Calculated properties

amorphous 3:2:1 indium-gallium-zinc oxide, Ga atom (bonded to 4 O; 3.15 Å from the defect) at interstitial H (charge +1; as a hydroxyl; nearest metals Ga at 2.4 Å, Ga at 2.7 Å, In at 2.8 Å, Ga at 3.1 Å and Ga at 3.4 Å) / DFT (r2SCAN) (remark: not checked against measurements; a learned potential made the glass; without the cell's charged background, about 0.2 eV higher per unit of positive charge; with the core hole its sign may differ) / initial-state Ga 1s binding energy relative to the average for gallium in the defect-free film: 0.01 eV / Ga 1s binding energy shift in the initial-state approximation, relative to the same atom without the defect: 0.05 eV
low-density a-InGaZnO₄ (ρ = 4.75 g/cm³), Ga atom (bonded to 4 O; 3.97 Å from the defect) at an O vacancy holding two H (charge 0; as two H on metals; the missing O was bonded to 2 In and 1 Ga; nearest metals Ga at 1.7 Å, In at 2.0 Å, In at 2.4 Å, Ga at 3.3 Å and Zn at 3.8 Å) / DFT (r2SCAN) (remark: not checked against measurements; a learned potential made the glass; with the core hole its sign may differ) / initial-state Ga 1s binding energy relative to the average for gallium in the defect-free film: -0.06 eV / Ga 1s binding energy shift in the initial-state approximation, relative to the same atom without the defect: -0.40 eV
amorphous 1:3:2 indium-gallium-zinc oxide, Ga atom (bonded to 5 O; 3.70 Å from the defect) at an O vacancy holding two H (charge 0; as two H on metals; the missing O was bonded to 1 Ga and 3 Zn; nearest metals Ga at 1.8 Å, Zn at 2.0 Å, Zn at 2.2 Å, Zn at 2.2 Å and Ga at 3.0 Å) / DFT (r2SCAN) (remark: not checked against measurements; a learned potential made the glass; with the core hole its sign may differ) / initial-state Ga 1s binding energy relative to the average for gallium in the defect-free film: 0.18 eV / Ga 1s binding energy shift in the initial-state approximation, relative to the same atom without the defect: 0.26 eV
amorphous ternary oxide containing indium and gallium in a mole ratio of 1 to 1, Ga atom (bonded to 4 O; 3.99 Å from the defect) at interstitial H (charge +1; as a hydroxyl; nearest metals Ga at 2.4 Å, In at 2.6 Å, Ga at 2.9 Å, In at 3.0 Å and In at 3.2 Å) / DFT (r2SCAN) (remark: not checked against measurements; a learned potential made the glass; without the cell's charged background, about 0.2 eV higher per unit of positive charge; with the core hole its sign may differ) / initial-state Ga 1s binding energy relative to the average for gallium in the defect-free film: 0.07 eV / Ga 1s binding energy shift in the initial-state approximation, relative to the same atom without the defect: 0.00 eV
amorphous In-Ga-Zn oxide (In:Ga:Zn = 4:2:3), Ga atom (bonded to 4 O; 3.95 Å from the defect) at an O vacancy holding two H (charge 0; as two H on metals; the missing O was bonded to 3 In; nearest metals In at 2.0 Å, In at 2.2 Å, In at 2.3 Å, Ga at 3.0 Å and Zn at 3.1 Å) / DFT (r2SCAN) (remark: not checked against measurements; a learned potential made the glass; with the core hole its sign may differ) / initial-state Ga 1s binding energy relative to the average for gallium in the defect-free film: 0.21 eV / Ga 1s binding energy shift in the initial-state approximation, relative to the same atom without the defect: 0.10 eV
amorphous In-Ga oxide (In:Ga = 2:1), Ga atom (bonded to 6 O; 2.64 Å from the defect) at interstitial H (charge -1; as a hydroxyl; nearest metals Ga at 2.4 Å, In at 2.5 Å, Ga at 2.6 Å, In at 2.6 Å and In at 2.7 Å) / DFT (r2SCAN) (remark: not checked against measurements; a learned potential made the glass; metals trap two of the electrons, and in HSE06 such forms are almost never as stable as charge +1; without the cell's charged background, about 0.2 eV higher per unit of positive charge; with the core hole its sign may differ) / initial-state Ga 1s binding energy relative to the average for gallium in the defect-free film: -0.13 eV / Ga 1s binding energy shift in the initial-state approximation, relative to the same atom without the defect: -0.01 eV
amorphous Ga-Zn oxide (Ga:Zn = 5:1), Ga atom (bonded to 5 O; 2.69 Å from the defect) at interstitial H (charge -1; as H on metal; nearest metals Ga at 1.7 Å, Ga at 2.0 Å, Ga at 2.2 Å, Ga at 2.7 Å and Ga at 2.9 Å) / DFT (r2SCAN) (remark: not checked against measurements; a learned potential made the glass; usually not the lowest form at this charge; without the cell's charged background, about 0.2 eV higher per unit of positive charge; with the core hole its sign may differ) / initial-state Ga 1s binding energy relative to the average for gallium in the defect-free film: -0.16 eV / Ga 1s binding energy shift in the initial-state approximation, relative to the same atom without the defect: -0.18 eV
amorphous 2:1:1 indium-gallium-zinc oxide, Ga atom (bonded to 4 O; 3.63 Å from the defect) at an O vacancy holding two H (charge 0; as two H on metals; the missing O was bonded to 3 In and 1 Zn; nearest metals In at 2.0 Å, In at 2.2 Å, In at 2.3 Å, Zn at 3.1 Å and Ga at 3.6 Å) / DFT (r2SCAN) (remark: not checked against measurements; a learned potential made the glass; with the core hole its sign may differ) / initial-state Ga 1s binding energy relative to the average for gallium in the defect-free film: -0.07 eV / Ga 1s binding energy shift in the initial-state approximation, relative to the same atom without the defect: -0.13 eV
amorphous In-Ga-Zn oxide (In:Ga:Zn = 3:1:2), Ga atom (bonded to 5 O; 3.58 Å from the defect) at an O vacancy (charge 0; the missing O was bonded to 1 In, 1 Ga and 2 Zn; nearest metals In at 1.4 Å, Zn at 1.8 Å, Zn at 2.6 Å, Ga at 3.0 Å and Ga at 3.6 Å) / DFT (r2SCAN) (remark: not checked against measurements; a learned potential made the glass; with the core hole its sign may differ) / initial-state Ga 1s binding energy relative to the average for gallium in the defect-free film: -0.19 eV / Ga 1s binding energy shift in the initial-state approximation, relative to the same atom without the defect: -0.11 eV
amorphous ternary oxide containing gallium and zinc in a mole ratio of 2 to 1, Ga atom (bonded to 5 O; 2.52 Å from the defect) at an O vacancy (charge +2; the missing O was bonded to 3 Ga; nearest metals Ga at 2.4 Å, Ga at 2.5 Å, Ga at 2.6 Å, Ga at 2.8 Å and Zn at 3.0 Å) / DFT (r2SCAN) (remark: not checked against measurements; a learned potential made the glass; includes a lasting rearrangement of the glass; without the cell's charged background, about 0.2 eV higher per unit of positive charge; with the core hole its sign may differ) / initial-state Ga 1s binding energy relative to the average for gallium in the defect-free film: -0.38 eV / Ga 1s binding energy shift in the initial-state approximation, relative to the same atom without the defect: 0.05 eV
amorphous 1:4:1 indium-gallium-zinc oxide, Ga atom (bonded to 5 O; 3.92 Å from the defect) at an O vacancy holding two H (charge +2; as one H on metal and a hydroxyl; the missing O was bonded to 1 In and 2 Ga; nearest metals Ga at 1.6 Å, Ga at 2.0 Å, In at 2.6 Å, Ga at 3.2 Å and Ga at 3.3 Å) / DFT (r2SCAN) (remark: not checked against measurements; a learned potential made the glass; without the cell's charged background, about 0.2 eV higher per unit of positive charge; with the core hole its sign may differ) / initial-state Ga 1s binding energy relative to the average for gallium in the defect-free film: -0.21 eV / Ga 1s binding energy shift in the initial-state approximation, relative to the same atom without the defect: -0.05 eV
amorphous In-Ga oxide (In:Ga = 3:1), Ga atom (bonded to 4 O; 3.66 Å from the defect) at interstitial H (charge -1; as a hydroxyl; nearest metals In at 2.7 Å, In at 2.7 Å, In at 2.7 Å, Ga at 2.8 Å and In at 3.2 Å) / DFT (r2SCAN) (remark: not checked against measurements; a learned potential made the glass; metals trap two of the electrons, and in HSE06 such forms are almost never as stable as charge +1; includes a lasting rearrangement of the glass; without the cell's charged background, about 0.2 eV higher per unit of positive charge; with the core hole its sign may differ) / initial-state Ga 1s binding energy relative to the average for gallium in the defect-free film: 0.21 eV / Ga 1s binding energy shift in the initial-state approximation, relative to the same atom without the defect: 0.16 eV
amorphous ternary oxide containing gallium and zinc in a mole ratio of 1 to 2, Ga atom (bonded to 4 O; 3.64 Å from the defect) at interstitial H (charge -1; as a hydroxyl; nearest metals Ga at 2.3 Å, Zn at 2.3 Å, Zn at 2.4 Å, Zn at 2.6 Å and Zn at 2.7 Å) / DFT (r2SCAN) (remark: not checked against measurements; a learned potential made the glass; metals trap two of the electrons, and in HSE06 such forms are almost never as stable as charge +1; includes a lasting rearrangement of the glass; without the cell's charged background, about 0.2 eV higher per unit of positive charge; with the core hole its sign may differ) / initial-state Ga 1s binding energy relative to the average for gallium in the defect-free film: 0.26 eV / Ga 1s binding energy shift in the initial-state approximation, relative to the same atom without the defect: -0.32 eV
amorphous ternary oxide containing gallium and zinc in a mole ratio of 1 to 1, Ga atom (bonded to 4 O and 1 H; to 4 O without the defect; 2.18 Å from the defect) at interstitial H (charge -1; as H on metal; nearest metals Ga at 1.6 Å, Ga at 2.2 Å, Ga at 3.0 Å, Zn at 3.1 Å and Zn at 3.3 Å) / DFT (r2SCAN) (remark: not checked against measurements; a learned potential made the glass; usually not the lowest form at this charge; without the cell's charged background, about 0.2 eV higher per unit of positive charge; with the core hole its sign may differ) / initial-state Ga 1s binding energy relative to the average for gallium in the defect-free film: -0.06 eV / Ga 1s binding energy shift in the initial-state approximation, relative to the same atom without the defect: 0.01 eV
amorphous ternary oxide containing gallium and zinc in a mole ratio of 1 to 5, Ga atom (bonded to 4 O; to 5 O without the defect; 2.33 Å from the defect) at an O vacancy (charge 0; the missing O was bonded to 1 Ga and 3 Zn; nearest metals Zn at 1.3 Å, Zn at 1.6 Å, Zn at 1.8 Å, Ga at 2.3 Å and Zn at 3.3 Å) / DFT (r2SCAN) (remark: not checked against measurements; a learned potential made the glass; with the core hole its sign may differ) / initial-state Ga 1s binding energy relative to the average for gallium in the defect-free film: 0.01 eV / Ga 1s binding energy shift in the initial-state approximation, relative to the same atom without the defect: 0.13 eV
amorphous In-Ga-Zn oxide (In:Ga:Zn = 1:3:6), Ga atom (bonded to 4 O; 3.94 Å from the defect) at an O vacancy (charge +2; the missing O was bonded to 1 Ga and 3 Zn; nearest metals Zn at 1.9 Å, Zn at 2.4 Å, Ga at 2.8 Å, Zn at 3.0 Å and Zn at 3.1 Å) / DFT (r2SCAN) (remark: not checked against measurements; a learned potential made the glass; without the cell's charged background, about 0.2 eV higher per unit of positive charge; with the core hole its sign may differ) / initial-state Ga 1s binding energy relative to the average for gallium in the defect-free film: 0.55 eV / Ga 1s binding energy shift in the initial-state approximation, relative to the same atom without the defect: 0.18 eV
non-crystalline Ga₂O₃, Ga atom (bonded to 4 O; 3.67 Å from the defect) at an O vacancy holding one H (charge +1; as H on metal; the missing O was bonded to 4 Ga; nearest metals Ga at 1.8 Å, Ga at 2.1 Å, Ga at 2.2 Å, Ga at 2.3 Å and Ga at 3.4 Å) / DFT (r2SCAN) (remark: not checked against measurements; a learned potential made the glass; without the cell's charged background, about 0.2 eV higher per unit of positive charge; with the core hole its sign may differ) / initial-state Ga 1s binding energy relative to the average for gallium in the defect-free film: 0.37 eV / Ga 1s binding energy shift in the initial-state approximation, relative to the same atom without the defect: 0.19 eV
amorphous In-Ga oxide (In:Ga = 1:2), Ga atom (bonded to 4 O; 3.73 Å from the defect) at interstitial H (charge +1; as a hydroxyl; nearest metals Ga at 2.5 Å, Ga at 2.6 Å, In at 2.7 Å, Ga at 2.7 Å and In at 2.9 Å) / DFT (r2SCAN) (remark: not checked against measurements; a learned potential made the glass; includes a lasting rearrangement of the glass; without the cell's charged background, about 0.2 eV higher per unit of positive charge; with the core hole its sign may differ) / initial-state Ga 1s binding energy relative to the average for gallium in the defect-free film: 0.62 eV / Ga 1s binding energy shift in the initial-state approximation, relative to the same atom without the defect: 0.18 eV
amorphous 1:1:4 indium-gallium-zinc oxide, Ga atom (bonded to 4 O; 3.99 Å from the defect) at an O vacancy holding one H (charge -1; as H on metal; the missing O was bonded to 1 Ga and 2 Zn; nearest metals Ga at 1.9 Å, Zn at 2.0 Å, Zn at 2.5 Å, Zn at 3.5 Å and Zn at 3.6 Å) / DFT (r2SCAN) (remark: not checked against measurements; a learned potential made the glass; metals trap two of the electrons, and in HSE06 such forms are almost never as stable as charge +1; includes a lasting rearrangement of the glass; without the cell's charged background, about 0.2 eV higher per unit of positive charge; with the core hole its sign may differ) / initial-state Ga 1s binding energy relative to the average for gallium in the defect-free film: -0.22 eV / Ga 1s binding energy shift in the initial-state approximation, relative to the same atom without the defect: 0.12 eV
amorphous ternary oxide containing indium and gallium in a mole ratio of 1 to 5, Ga atom (bonded to 5 O; 2.27 Å from the defect) at interstitial H (charge +1; as a hydroxyl; nearest metals Ga at 2.3 Å, Ga at 2.4 Å, Ga at 2.5 Å, In at 3.1 Å and In at 3.2 Å) / DFT (r2SCAN) (remark: not checked against measurements; a learned potential made the glass; without the cell's charged background, about 0.2 eV higher per unit of positive charge; with the core hole its sign may differ) / initial-state Ga 1s binding energy relative to the average for gallium in the defect-free film: 0.30 eV / Ga 1s binding energy shift in the initial-state approximation, relative to the same atom without the defect: 0.33 eV
amorphous 1:1:2 indium-gallium-zinc oxide, Ga atom (bonded to 4 O; 3.87 Å from the defect) at an O vacancy (charge +2; the missing O was bonded to 1 In, 1 Ga and 2 Zn; nearest metals Zn at 2.4 Å, In at 2.5 Å, Zn at 2.7 Å, Zn at 2.9 Å and Ga at 3.0 Å) / DFT (r2SCAN) (remark: not checked against measurements; a learned potential made the glass; includes a lasting rearrangement of the glass; without the cell's charged background, about 0.2 eV higher per unit of positive charge; with the core hole its sign may differ) / initial-state Ga 1s binding energy relative to the average for gallium in the defect-free film: 0.03 eV / Ga 1s binding energy shift in the initial-state approximation, relative to the same atom without the defect: -0.07 eV
amorphous 2:3:1 indium-gallium-zinc oxide, Ga atom (bonded to 4 O; 2.54 Å from the defect) at interstitial H (charge -1; as a hydroxyl; nearest metals Ga at 2.5 Å, Ga at 2.6 Å, Ga at 2.6 Å, In at 2.9 Å and In at 2.9 Å) / DFT (r2SCAN) (remark: not checked against measurements; a learned potential made the glass; it may ionize in a larger cell; metals trap two of the electrons, and in HSE06 such forms are almost never as stable as charge +1; without the cell's charged background, about 0.2 eV higher per unit of positive charge; with the core hole its sign may differ) / initial-state Ga 1s binding energy relative to the average for gallium in the defect-free film: 0.48 eV / Ga 1s binding energy shift in the initial-state approximation, relative to the same atom without the defect: -0.01 eV